| Compound | System | Method | Remark | Effective barrier for the overall process, ZPE not included [eV] | Zero-point energy (ZPE) contribution to the activation barrier [eV] | pre-exp. factor (300 °C) [s⁻¹] |
|---|---|---|---|---|---|---|
| diffusion of H toward the bulk at the stepped Ru(10-15) surface | most weakly bound H adatom at a coverage of 9.9 atoms/nm² (10 per cell), the rest remaining adsorbed, from its most stable surface site to its most stable subsurface site within 2.15 Å of the surface | rev-vdW-DF2 | not checked against measurements | 1.14 | 0.05 | 8.2e+12 |